When an In atom (bonded to 5 O; 3.24 Å from the defect) at an O vacancy holding one H (charge +1; as H on metal; the missing O was bonded to 1 In, 1 Ga and 1 Zn; nearest metals In at 1.7 Å, Zn at 2.1 Å, Ga at 2.4 Å, In at 3.2 Å and In at 3.4 Å) in amorphous In-Ga-Zn-O (In:Ga:Zn = 2:3:1) is calculated with LAK on r2SCAN geometries (remark: such values missed their lab check, which had only other elements; a learned potential made the glass; includes a lasting rearrangement of the glass), the ¹¹⁵In quadrupole coupling C_Q (eQV_zz/h) is -132 MHz.
We ran PBEsol on HSE06 geometries on Cr on the Sn site ($\mathrm{Cr_{Sn}}$) in rutile tin(IV) oxide (P4$_2$/mnm) (charge 0, spin 1, about D2h symmetry, nucleus: O with 1 Cr at 1.96 Å and 2 Sn at 2.08 Å, 1.96 Å from the atom with the most spin, mean of 4 alike) and found that its ¹⁷O hyperfine coupling (A$_{xx}$ + A$_{yy}$ + A$_{zz}$)/3 is 1.89 MHz, its anisotropic part b of the ¹⁷O hyperfine interaction (A∥ = a$_{iso}$ + 2b) is 1.51 MHz, its C$_Q$(¹⁷O) is 5.51 MHz and its spin-up minus spin-down electron count in the atom's Voronoi cell is 0.011 electrons.
We ran RPBE//rev-vdW-DF2 on the dissociation of Ni(CH$_3$C(CH$_2$)CH$_3$)* into Ni* and CH$_3$C(CH$_2$)CH$_3$* on Al-terminated NiAl(100) (remark: this method puts whole depositions too far uphill) and found that its reaction energy for separately adsorbed reactants and products is 0.07 eV.
When the bond scission step NiCl$_2$* → NiCl* + Cl* on the Ni/Si-terminated (111) facet of NiSi decorated with Ni adatoms at 7.8 nm⁻² (1.16 nm² cell) is calculated with r2SCAN+rVV10//rev-vdW-DF2 (remark: this method puts whole depositions too far uphill; it may split as it lands), the reaction energy for separately adsorbed reactants and products is -0.29 eV.
We ran PBEsol ΔSCF on r2SCAN+rVV10 geometries on a C atom (in C8H19HfN2O2; bonded to 3 H and N; one of 2 alike) of the adsorbed product of the step O-Hf(NEtMe)3* + AcOH → O-Hf(NEtMe)2(OAc)* + HNEtMe (earlier: Hf(NEtMe)4 binds at O-H and loses NEtMe as HNEtMe) on α-cristobalite SiO$_2$ (101) with silanol number α$_{OH}$ = 4.9 nm⁻² (single silanols) (coverage 0.61 per nm²) (remark: its lab check passed, but had no case like this; the product may have lower forms) and found that its C 1s binding energy (referenced to the vacuum level of the adsorbate-free surface, calibrated to one measured line) is 290.54 eV.
When an O atom (bonded to 2 Ga and 1 Zn; 3.90 Å from the defect) at interstitial H (charge -1; as a hydroxyl; nearest metals Zn at 2.4 Å, Ga at 2.4 Å, Ga at 2.6 Å, Ga at 2.8 Å and Zn at 3.1 Å) in amorphous In-Ga-Zn-O (In:Ga:Zn = 1:3:6) is calculated with r2SCAN meta-GGA (remark: such values missed their lab check; a learned potential made the glass; metals trap two of the electrons, and in HSE06 such forms are almost never as stable as charge +1), the nuclear quadrupole coupling constant C_Q of ¹⁷O is 5.30 MHz and the asymmetry η$_Q$ of the quadrupole coupling tensor is 0.82.
We ran r2SCAN-D4//ωB97X-D3(BJ) on the Ru(OH)$_2$Cl$_2$···H$_2$O precursor complex on the gas-phase protolysis pathway to Ru(OH)$_3$Cl + HCl (singlet) (remark: not checked against measurements) and found that its relative enthalpy at 298 K (vs. separated reactants) is -95.0 kJ/mol.
We ran HSE06 hybrid DFT on an O vacancy near the interface of SiO2 on Si0.75Ge0.25(001) strained to Si (5.6 Å into the amorphous SiO2 from interface 1, at a site bonded to 2 Si) (remark: one site in one model) and found that its net spin moment, q = 0 is 0.00 Bohr magnetons and its minimum silicon–silicon separation across the vacancy in the 0 charge state is 2.52 Å.